Calculated properties

crystal  symmetry  case  method  energy relative to the unstrained cell [meV/atom]  mean in-plane stress, positive in tension [GPa]
KNaPuCl6  Cm  +3% biaxial strain in (001), no Poisson relaxation  MACE-MPA-0 (machine-learned potential)  2.213  0.322